First-principles data

r²SCAN+SOC gives TiNbInC (No. 164) (cell parameters taken from HfNbInC) a density of states within about 0.2 eV of the Fermi level of 0.350 states/eV per atom.
DFT (LDA) gives IrAgZnGa (No. 216) (cell parameters taken from IrRhZnGa) a density of states within about 0.2 eV of the Fermi level of 0.355 states/eV per atom and a mean Fermi velocity of 8.595 10⁵ m/s.
DFT (r2SCAN) predicts that Co₅Pd₃ (No. 25) has a density of states within about 0.2 eV of the Fermi level of 0.658 states/eV per atom, a spin polarisation near the Fermi level of -61.06 % and a largest spin moment on one atom of 2.077 μB.
HISS predicts that Y₂Ni₄AlGe₃ (No. 115) (-3% uniaxial deformation along [100]) has a density of states within about 0.2 eV of the Fermi level of 0.424 states/eV per atom.
vdW-DF-cx predicts that Pd5Ag2Sb (I4/mmm) has a density of states within about 0.2 eV of the Fermi level of 0.449 states/eV per atom.
HISS+SOC gives YPt₂B₂C (No. 139) (uniaxial [001] strain of +2%, laterally clamped) a density of states within about 0.2 eV of the Fermi level of 0.270 states/eV per atom.
r²SCAN+rVV10 predicts that MgYCu₂ (No. 194) has a density of states within about 0.2 eV of the Fermi level of 0.705 states/eV per atom.
AM05 gives Ni2AgCuSn4 (P-3m1) a density of states within about 0.2 eV of the Fermi level of 0.415 states/eV per atom.
DFT (r2SCAN) gives V5Ir (Cmmm) (+3% biaxial strain in the (100) plane) a density of states within about 0.2 eV of the Fermi level of 0.823 states/eV per atom and a mean in-plane stress, positive in tension of 7.462 GPa.
DFT (PBEsol) gives PtAg₆ (No. 139) a density of states within about 0.2 eV of the Fermi level of 0.315 states/eV per atom.
MS-B86bl predicts that Mn₂ZnGa (No. 123) has a density of states within about 0.2 eV of the Fermi level of 0.487 states/eV per atom, a mean Fermi velocity of 4.585 10⁵ m/s, a spin polarisation near the Fermi level of -35.57 % and a largest spin moment on one atom of 2.842 μB.
r²SCAN+rVV10 gives GeSbTe₃ (No. 160) (+4.5% biaxial strain parallel to (0001)) a density of states within about 0.2 eV of the Fermi level of 0.689 states/eV per atom and a mean in-plane stress, positive in tension of 1.750 GPa.
DFT (LDA) predicts that Ag₃Cu₂NiSn₂ (No. 160) has a density of states within about 0.2 eV of the Fermi level of 0.340 states/eV per atom.
TASK predicts that TiRu3Al5 (Imm2) has a density of states within about 0.2 eV of the Fermi level of 0.370 states/eV per atom.
DFT (PBEsol) predicts that GdYSb₂ (No. 166) (cell parameters taken from GdYAs₂) has a density of states within about 0.2 eV of the Fermi level of 0.182 states/eV per atom, a mean Fermi velocity of 6.790 10⁵ m/s, a spin polarisation near the Fermi level of -1.44 % and a largest spin moment on one atom of 6.788 μB.
DFT (PBEsol) gives VCr2AlB4 (Pmmm) a density of states within about 0.2 eV of the Fermi level of 0.371 states/eV per atom, a shear modulus (Hill average) of 209.9 GPa, a Young's modulus (Hill average) of 495.9 GPa, a Poisson's ratio (Hill average) of 0.182, a longitudinal speed of sound in a polycrystal of 9.987 km/s and a transverse speed of sound in a polycrystal of 6.229 km/s.